Si(100)-(2×1):H (one H per dimer atom), reaction Si-H* + InCl3 → Si-InCl2* + HCl (ligand exchange on a hydrogen-ended surface), 1.18 nm² cell
functional: RPBE//r²SCAN+rVV10
remark: not checked against measurements; other bonds change too
energy of the separated products relative to the separated reactants: 0.32 eV
net energy change for adsorption plus surface reaction, starting from separated reactants and excluding product desorption: 0.42 eV
energy change on desorption of the product molecule (adsorbed → gas): -0.10 eV

clean GaN(101̄0) slab, C atom (in C8H13Pt; bonded to H and 2 C; one of 2 alike) of reacted Pt(MeCp)Me3 (split into C8H13Pt (on Ga and N) and CH3 (on Ga)), coverage 1.01 per nm²
functional: r²SCAN ΔSCF on r²SCAN+rVV10 geometries
remark: its lab check passed, but had no case like this; other products may be lower
BE(C 1s) relative to E_vac of the surface prior to adsorption (single-line experimental calibration): 289.76 eV

m-hafnium oxide, complex of a Sc substitutional on Hf and an interstitial H atom, charge +1, spin 1/2, about C1 symmetry, nucleus: Hf with 7 O at 2.05 to 2.21 Å, 2.19 Å from the atom with the most spin
functional: HSE
remark: the isotropic part lacks core polarization
¹⁷⁷Hf principal hyperfine coupling constant (smallest in magnitude): -15.1 MHz
principal component of A(¹⁷⁷Hf) with the second-largest magnitude: -15.5 MHz
largest-magnitude principal value of the ¹⁷⁷Hf hyperfine tensor: -17.7 MHz

zinc-blende boron nitride, complex of a C substitutional on N and an interstitial H atom, charge -1, spin 1/2, about Cs symmetry, nucleus: N with 4 B at 1.55 to 1.57 Å, 2.54 Å from the atom with the most spin
functional: r²SCAN on HSE06 geometries
remark: this charge is never the stable one; in a test radical the isotropic part was over 25% off the all-electron value
isotropic ¹⁴N hfcc: 9.46 MHz
¹⁴N dipolar HFCC A_dip (A∥ = A_iso + 2A_dip): 0.65 MHz

Pd₂Al₃ in P3̄m1, trigonal, suspended (112̄0)-oriented film, 0.63 nm in thickness,, 3 atomic layers
functional: r²SCAN
remark: this method missed its lab check on elements' work functions
work function Φ: 4.68 eV

Al,H-codoped polar orthorhombic ZrO₂ (Pca2₁) with Al on 3.12% of cation sites and H on 1.56% of anion sites, stress-free, one quasi-random Zr31AlO63H cell, single domain, axis 1 the long one and 3 along the polarization as counted from fluorite
functional: r²SCAN
remark: not checked against measurements
piezoelectric stress coefficient e33: -1.65 C m⁻²
piezoelectric stress coefficient e31: -2.00 C m⁻²
piezoelectric stress coefficient e32: -1.90 C m⁻²
piezoelectric stress coefficient e15: -0.33 C m⁻²
piezoelectric stress coefficient e24: 0.75 C m⁻²

zincite (zinc oxide), K substitutional on Zn, charge 0, spin 1/2, about Cs symmetry, nucleus: O with 3 Zn at 2.04 to 2.07 Å and 1 K at 2.39 Å, with the most spin
functional: HSE
¹⁷O principal hyperfine coupling constant (smallest in magnitude): 69.7 MHz
principal component of A(¹⁷O) with the second-largest magnitude: 69.8 MHz
largest-magnitude principal value of the ¹⁷O hyperfine tensor: -304 MHz
core contribution to the ¹⁷O Fermi contact term: 107 MHz

MoO2I2 adsorbed on Mo(321) precovered with 10.8 H per nm², 1.11 nm² cell
functional: r²SCAN+rVV10//rev-vdW-DF2
remark: the same calculation in rev-vdW-DF2 missed its lab check on clean surfaces; the layer rearranges into a higher form than its reference, and a lower one may exist; it may split as it lands
ΔE_ads (negative for stable adsorption): -5.85 eV
change in adsorbate binding energy from the clean surface (positive = weakened, negative = strengthened): 1.96 eV

reaction 7/3 Ti(C6H6)2(g) + 7 SiH2Cl2(g) → TiSi2(s) + 4/3 TiCl3(g) + 7/3 C6H6(g) + 5 SiCl2(g) + 7 C2H2(g) + 7 H2(g)
functional: ωB97M-V with measured sublimation enthalpies and rev-vdW-DF2's formation energy of the solid
remark: this method missed its lab check
enthalpy change of the reaction at 298 K: 18.78 eV

wurtzite cadmium sulfide in P6₃mc, hexagonal, K substitutional on Cd
functional: r²SCAN+rVV10 with HSE06 band edges
remark: a further charge may be stable; this method missed its lab check
highest stable defect charge state: 1 e
lowest stable charge state: -1 e

non-crystalline In-Ga oxide of metal composition In:Ga = 2:1, O atom (bonded to 2 In and 2 Ga at 1.89 to 2.37 Å), defect-free, quenched sample 8
functional: r²SCAN with semicore states
remark: such values missed their lab check; a learned potential made the glass; the sign means little, as η is near 1
¹⁷O quadrupole coupling C_Q (eQV_zz/h): -2.58 MHz

hydroxylated (101) face of α-cristobalite SiO₂ with 4.9 OH nm⁻² present as single silanols, band of the torsion of OH bonded to Si (one mode per cell) at the reacting site after the step Mg-O-H* + HfCl4 → Mg-O-HfCl3* + HCl (earlier: MgCp2 binds at O-H and loses Cp as CpH, then H2O replaces the grafted group's Cp with OH, releasing CpH), 1.6 nm² cell
functional: rev-vdW-DF2
remark: not checked against measurements; the product may have lower forms; less sure, as it couples to atoms that were held
out-of-plane IR intensity per cell: 0.0 km/mol

HZO in Pc, monoclinic, complex of a N substitutional on O and a Ti substitutional on Hf, polar orthorhombic phase, Hf and Zr in alternate (001) planes, charge 0, spin 1/2, on the O site with 2 Hf and 1 Zr at a mean 2.11 Å, about C1 symmetry, nucleus: O with 1 Hf at 2.10 Å, 2 Zr at 2.10 to 2.23 Å and 1 Ti at 2.32 Å, 2.69 Å from the atom with the most spin
functional: DD-PBE0 on HSE06 geometries
remark: this charge is never the stable one
isotropic hyperfine parameter a for ¹⁷O: -18.6 MHz
A_dip(¹⁷O) (A∥ = A_iso + 2A_dip): -6.31 MHz
e²qQ/h for ¹⁷O: -2.04 MHz
net spin within the atom's Voronoi cell: 0.038 electrons

silver in Fm3̄m, cubic, substitutional Os on the Ag site at the 1/2⟨110⟩ edge dislocation, Burgers vector 1/2⟨110⟩, line along ⟨112⟩, glide plane (111), one defect per 9.9 Å of line
functional: GGA-PBEsol
shortest interatomic distance to Os in the bulk crystal: 2.82 angstrom
Löwdin charge of Os in the bulk: -0.45 e

the gas-phase dissociative electron attachment e⁻ + Mg(NHMe)(NEtMe) → Mg(NHMe)⁻ + NEtMe
functional: PBE0-D3(BJ)//ωB97X-D3(BJ)
remark: not checked against measurements
E_th (thermochemical, 0 K): 1.71 eV

wurtzite AlN co-doped with Zn (8.33% of cation sites) and Zr (8.33% of cation sites), (0001) film at +1% biaxial strain, one quasi-random Al40Zn4Zr4N48 cell, uniform polarization reversal through the layered hexagonal structure
functional: r²SCAN
remark: not checked against measurements
polarization switching barrier: 297.8 meV per formula unit
reaction energy of polarization switching, E_final − E_initial, without dopant rearrangement: 0.0 meV per formula unit
P_s = ΔP/2 along the c axis: 120.0 μC/cm²

amorphous oxide with a metal composition of In:Ga:Zn = 3:1:1, O atom (bonded to 1 In and 2 Ga; 3.62 Å from the defect) at an O vacancy (charge +2; the missing O was bonded to 1 In, 1 Ga and 1 Zn; nearest metals In at 2.1 Å, Ga at 2.1 Å, Zn at 2.4 Å, In at 3.2 Å and Ga at 3.3 Å)
functional: LAK on r²SCAN geometries
remark: such values missed their lab check; a learned potential made the glass
¹⁷O quadrupole coupling C_Q (eQV_zz/h): 4.88 MHz

ZnTe in F-43m, interstitial H at the perfect screw dislocation, Burgers vector 1/2⟨110⟩, line along ⟨110⟩, lowest core structure found, one defect per 17.3 Å of line
functional: r²SCAN
remark: this method missed its lab check in Si
defect–dislocation interaction energy at E_F = E_g/2 above the VBM, attraction counted as positive, charge -1 at the core and +1 in bulk: 1.69 eV
dislocation binding energy of the defect with charge +1, positive if attractive: 0.91 eV
dislocation binding energy of the defect with charge 0, positive if attractive: 1.63 eV
dislocation binding energy of the defect with charge -1, positive if attractive: 1.54 eV

amorphous Ga-Zn oxide (Ga:Zn = 2:1), Ga atom (bonded to 4 O and 1 H; to 4 O without the defect; 1.76 Å from the defect) at an O vacancy with one H 2.8 Å away (charge -1; as H on metal; the missing O was bonded to 2 Ga and 1 Zn; the metals nearest to the vacant site are Ga at 1.5 Å, Ga at 1.5 Å, Zn at 2.6 Å, Ga at 3.5 Å and Zn at 3.5 Å)
functional: r²SCAN
remark: such values missed their lab check; a learned potential made the glass; metals trap two of the electrons
C_Q (e²qQ/h) of ⁷¹Ga: 17.1 MHz
η_Q: 0.30

Ru(0001)-(2×2) with 0.25 ML of O in hcp sites, surface Ru atom (bonded to 9 Ru, and to Si of the adsorbate; 1.2 Å below the adsorbate-free surface's top heavy atom) beside reacted SiMeCl3 (split into CH3ClSi (on O and Ru) and 2 × Cl (on Ru)), coverage 0.99 per nm²
functional: PBEsol ΔSCF on r²SCAN+rVV10 geometries
remark: its lab check passed, but had no case like this; other products may be lower
Ru 3d5/2 core-level binding energy relative to E_F (calibrated against one experimental peak): 279.66 eV
binding energy offset of the ruthenium 3d5/2 photoemission peak from the substrate's own peak: -0.33 eV

amorphous Ga-Zn oxide (Ga:Zn = 5:1), O atom (bonded to 3 Ga at 1.86 to 1.93 Å) (the lower in coupling of 2 such), defect-free, quenched sample 7
functional: r²SCAN with semicore states
remark: such values missed their lab check; a learned potential made the glass
¹⁷O quadrupole coupling C_Q (eQV_zz/h): 3.10 MHz

wurtzite aluminum nitride, complex of a Zn substitutional on Al and an Al monovacancy, charge -1, spin 3/2, about Cs symmetry, nucleus: Al with 4 N at 1.84 to 1.89 Å, 1.84 Å from the atom with the most spin, mean of 2 alike
functional: DD-PBE0 on HSE06 geometries
remark: the isotropic part lacks core polarization
²⁷Al isotropic hyperfine coupling constant: -9.16 MHz
b(²⁷Al) = (A_∥ − A_iso)/2: 0.51 MHz

amorphous La2O3, reaction La-O + H2O → La-OH + H-O of one molecule with one La-O bond, lowest found in a search over such bonds
functional: r²SCAN on r²SCAN+rVV10 geometries
remark: barely checked against measurements; a learned potential made the glass; probably about 0.2 eV too low, to judge by coupled cluster on molecules; the search is unsure in glasses with a metal; the molecule may have easier ways to react; the attacked bond doesn't fully break
transition state energy E_TS (referenced to the free gas and pristine glass): -1.21 eV

hydroxylated anatase TiO2(001), with 4.7 terminal OH per nm², Si atom (in C4H13N2Si; bonded to H and 2 N, and to O of the surface) of the adsorbed product of the step O-H* + SiH(NMe2)3 → O-SiH(NMe2)2* + HNMe2, coverage 0.78 per nm²
functional: PBEsol ΔSCF on r²SCAN+rVV10 geometries
remark: its lab check passed, but had no case like this; the real surface's full reconstruction is left out; the product may have lower forms
BE(Si 2p3/2) relative to E_vac of the surface prior to adsorption (single-line experimental calibration): 106.71 eV